Calculated properties

[LDA] K2Zn3N2Te (No. 191), at a pressure of 1.5 GPa: change in volume = -3.786 %
[LDA] PbSnCl4 (No. 12) (remark: doubtful: it includes the strain energy of another functional's geometry): energy of formation = -1.18 eV/atom
[GGA-PBEsol] InGaN2 (No. 123), lattice parameters set to InScN2 values: mean distance to the nearest neighbour = 2.277 Å, mean distance from the Ga site to its 6 nearest neighbours = 2.286 Å
[PET-OMat-S (machine-learned potential)] rock-salt bismuth monoselenide: bulk modulus = 74 GPa
[GW (G₀W₀@PBE)] HfSnO4 (No. 65), +2.4% strain applied along the [001] axis: computed band gap = 3.85 eV
[SCAN] YSc3AlN5 (No. 8), +1% (010) biaxial strain: energy relative to the unstrained cell = 2.482 meV/atom, mean in-plane stress, positive in tension = 3.409 GPa
[GFN1-xTB (tight binding)] GeSi2N4 (Pm), -2.25% biaxial strain in the (010) plane: volume = 11.4 Å³/atom
[GGA-PBE] δ-tungsten mononitride (No. 187): density of states within about 0.2 eV of the Fermi level = 0.518 states/eV per atom, mean Fermi velocity = 7.036 10⁵ m/s, Drude plasma energy (mean over directions) = 8.301 eV, Drude plasma energy (in the basal plane) = 8.114 eV, Drude plasma energy (along c) = 8.663 eV, resistivity times mean free path, ρλ (mean over directions) = 5.270 10⁻¹⁶ Ω m²